With ωB97X-D3(BJ), we obtain for the gas-phase ligand exchange Sc(Me-amd)Cp2 + SiH3N(CH3)2 → Sc(N(CH3)2)Cp2 + SiH3N(C(CH3)(NCH3))(CH3) (Me-amd: N,N'-dimethylacetamidinate) a d(Sc-N) for the reacting bond of reactant 1 of 2.18 Å, a Mayer bond order in reactant 1 of the Sc–N bond involved in the reaction of 1.16, a Hirshfeld atomic charge on scandium in reactant 1 of 0.42 e, a length of the silicon–nitrogen bond that reacts in the second reactant of 1.72 Å, a MBO of the reacting Si–N bond in reactant 2 of 1.11 and a Hirshfeld partial charge on the Si atom of the second reactant of 0.34 e.
With ωB97X-D3(BJ), we obtain for the gas-phase reaction of ScBr3 with (CH3)2NNH2 to form Sc(CH3N(CH3)NH)Br2 by proton transfer and HBr elimination a r_Sc–N (new bond in product 1) of 1.94 Å, a first-product Mayer bond order for the newly created Sc–N bond of 1.28, a Hirshfeld stockholder charge on the first product's scandium atom of 0.55 e, a d(H–Br) of the new bond in the second product of 1.42 Å and a H–Br Mayer bond order in the second product (new bond) of 0.99.